Computed values

* ErBa₂PO₆ (Fm3̄m, #225): PBEsol total magnetic moment per atom 0.30 μB per atom
* VMgO₃ (Cmcm, #63), -1% uniaxial strain along [001]: r2SCAN+SOC total magnetic moment per atom 0.20 μB per atom
* AlPtIrMn (F4̄3m, #216): LDA total magnetic moment per atom 1.09 μB per atom
* FrFeF6 (R-3m), on the lattice of FrRuF6: r²SCAN total magnetic moment per atom 0.38 μB per atom